DFT results

Within GGA-PBEsol, InCuAu3 (P21/c, No. 14) is found to have a lattice constant a of 7.255 Å, a lattice constant b of 5.563 Å, a lattice constant c of 8.699 Å, a density of 15.24 g/cm³, a mean distance to the nearest neighbour of 2.668 Å and a β of the conventional cell of 107.3 °.
Within r²SCAN, a neutral vacant Se site (site 2 of 3) in Ba2Se3S (P1, No. 1) (supercell of 36 atoms) is found to have a mean outward shift of the defect site's first shell of neighbours of -0.793 Å and a largest shift of a host atom of 0.801 Å.